Computed values

## rutile TaO2
DFT-PBEsol results
electronic density of states near the Fermi level (within about 0.2 eV): 0.406 states/eV per atom